formula & symmetry & system & theory & theoretical bandgap energy [eV] \\
\hline
Mg3Zn3S2Se4 & Cm & +2% uniaxial strain along [010] & HSE06 hybrid DFT & 3.02 \\